RPBE predicts that interstitial nitrogen at the coincidence interface joining Si-terminated CoSi2(111) and Ta-terminated WC-type TaN(0001) (one impurity atom per 0.86 nm², near-coincidence match of 7:12 surface cells, in-plane rotation 10.9°, misfit accommodated by straining TaN -2.2% and -2.2%) (remark: not checked against measurements; an idealized interface, with no sites tried inside the TaN) has a segregation energy from its most stable form, which pushes one Co off its site into an interstice, in bulk CoSi2 (negative if bound) (most stable site) of -2.15 eV.